compound; space group; case; method; remark; result
amorphous InGaZnO4 surface with an OH density of 6.9 nm⁻²; -; "reaction [C4H9S]* + HfCl4 → Cl* + [C4H9S]HfCl3 at a full inhibitor layer of butanethiol (bound by BuSH + OH* → C4H9S* + H2O; 5.2 per nm²), lateral cell area: 1.16 nm²"; rev-vdW-DF2//r²SCAN+rVV10; "not checked against measurements; in the adsorbed product the ligand only bridges to the surface; one patch of a glass that a learned potential made; the slab has a lower form"; adsorbed-product state energy with respect to the isolated reactants -0.75 eV
α-cristobalite SiO2(101) with 4.9 single silanols per nm²; -; reaction O-H* + HfCp(NMe2)3 → O-Hf(NMe2)3* + CpH (first ligand exchange), 1.63 nm² cell; HSE06-D3(BJ)//r²SCAN+rVV10; "r2SCAN+rVV10 missed its lab check on barriers; a higher saddle may lie on the way; other bonds change too"; reverse barrier from the adsorbed products 1.34 eV
Si(100)-(2×1), with one F on each dimer atom; -; "C atom (bonded to 3 H and N; one of 2 alike) of intact adsorbed HNMe2, coverage 0.85 per nm²"; r²SCAN ΔSCF on r²SCAN+rVV10 geometries; not checked against measurements; "core-level C 1s binding-energy shift (relative to C bonded to 3 H and N in gaseous HNMe2) 0.40 eV; initial-state part of the C 1s shift (relative to C bonded to 3 H and N in gaseous HNMe2) 2.24 eV; final-state (screening) part of the C 1s shift (relative to C bonded to 3 H and N in gaseous HNMe2) -1.84 eV"
bare Mo(110) surface; -; "MoCl5 adsorbed on a full inhibitor layer of phenol (bound by phenol → C6H5O* + ½ H2; 2.6 per nm²), surface cell area 1.54 nm², p = 10 Pa"; transition-state theory on rev-vdW-DF2//r²SCAN+rVV10; "not checked against measurements; each molecule is taken to wait as the bound ion; the adsorbed precursor is ionized, so this holds only at about one per cell; with estimated vibrations"; log10 of the equilibrium fractional coverage by the intact molecule at 400 °C, ignoring reactions -4.6
AlN(0001) surface precovered with 3/4 ML NH2 and 1/4 ML NH3 atop Al, with 1.0 HF per nm² then adsorbed; -; lateral cell area of 1.00 nm²; r²SCAN+rVV10; the polar slab has an unscreened field; "vacuum-referenced VBM of the slab's upper half -4.93 eV; E_CBM − E_vac for the slab's top half -0.74 eV"
added hydrogen atom in amorphous Mo2C; -; zero-point energy omitted, average of the model structures; PBEsol on rescaled r²SCAN geometries; "not checked against measurements; a learned potential made the glass"; solution energy per atom at the energetically most favourable site, relative to H2(g) -0.30 eV
isolated slab with 4 metal-atom layers built from bulk ferroelectric Pca21 HfO2 in the (001) orientation; -; polar axis along c, 2 H2O adsorbed on each surface per 26 Å² cell; one-shot HSE06 on r²SCAN+rVV10 orbitals and geometries; not checked against measurements; energy of the parent bulk crystal relative to the bulk monoclinic (P21/c) phase 71.9 meV per cation
Si0.5Ge0.5(100)-(2×1), with one H on each dimer atom; -; "Si atom (in SiH2; bonded to 2 H, and to Si and Ge of the surface) of reacted SiH2 (inserted into a surface Ge-Si bond), coverage 0.82 per nm²"; r²SCAN on r²SCAN+rVV10 geometries; "one random arrangement of the alloy; other products may be lower"; "ground-state partial charge on Si from Bader analysis 1.37 e; Bader charge on core-ionised Si, counting the hole's positive charge 0.24 e; number of electrons gained by the adsorbate on core-hole formation from Bader analysis, which overestimates the charge transfer 1.34"
L12 LaSn3; Pm-3m; averaged over orientations, single crystal with fully diffuse surfaces; r²SCAN + a Boltzmann size-effect model; "not checked against measurements; its bulk resistivity comes from a calculation that missed its lab check; the lattice has imaginary phonons at 295 K in one or more functionals"; "thin-film resistivity at 295 K and 5 nm thickness 36.2 μΩ cm; thin-film resistivity at 295 K and 10 nm thickness 31.3 μΩ cm; thin-film resistivity at 295 K and 20 nm thickness 29.0 μΩ cm; thin-film resistivity at 295 K and 50 nm thickness 27.6 μΩ cm"
the aqueous oxidation of the Si-Si bond of Si(OH)3-SiH2BH3⁻ (a cluster model of boron-doped silicon) by peracetic acid; -; 3 further explicit waters, etchant at 1 mol/L, one-step oxidation; LC-ωPBE-D3(BJ)/SMD//B3LYP-D4; this method missed its lab check; "ΔG‡ at 25 °C (maximum rise in G from the reactants or any prior minimum) 117.5 kJ/mol; per-bond log10 TST rate (rate in s⁻¹) for 1 M etchant at T = 25 °C -7.8"
Ru(0001), with a full layer of H in fcc hollows; -; "surface Ru atom (bonded to 2 H and 9 Ru, and to Hf of the adsorbate; level with the adsorbate-free surface's top heavy atom; one of 2 alike) beside intact adsorbed Hf(NMe2)4, coverage 0.99 per nm²"; r²SCAN+rVV10; "partly dissociated, with a bond stretched by over 18%; a bond of the surface opens"; "smallest bonded Ru–H distance 1.78 Å; largest bonded Ru–H distance 1.80 Å; min. Ru-Ru bond distance 2.63 Å; longest Ru-Ru bond distance 2.73 Å; distance from surface Ru to the bonded Hf atom of the adsorbate 3.09 Å"
N dangling bond (backed by three Ga) with O in place of the N near the interface of Al2SiO5 on GaN(0001); -; N-face GaN(000-1)/Al2SiO5, interface no. 2, 1.2 Å on the GaN side; r²SCAN; "one site in one model; not checked against measurements"; passivation reaction energy (negative if exothermic) exchanging atoms with O2 molecules and N2 molecules (Fermi level at mid-gap of GaN) -4.23 eV